Calculated properties

r2SCAN gives BaAs (space group P-62m) a formation energy of -1.3 eV/atom. r2SCAN+rVV10 gives the (31-4) surface of La10C2O3N5 (space group C2/m) a surface energy of 0.9 J/m2. rev-vdW-DF2 gives tetragonal Ti2Mo5Bi2 (space group I4/mmm) a density of 9.71 g/cm³, an energy above competing phases of 66 meV/atom and a states at Fermi level of 0.72 per eV per atom. r2SCAN gives Co2P (space group Fm-3m) a formation energy of -0.5 eV/atom. When Co2P (Pnma) is measured, the formation enthalpy is -45 kcal/mol (298 K).